Computed values

| Compound | Space group | Theory | Result |
|---|---|---|---|
| BeRaSiO4 | Cm, #8 | r²SCAN | E_f -3.14 eV atom⁻¹ |
| CaPbGa4O8 | Imm2 | r2SCAN shifted to the HSE06 gap | refractive index at 589 nm for light polarized along a 1.94; refractive index along the b axis at 589 nm 1.97; refractive index nc at 589 nm 1.94 |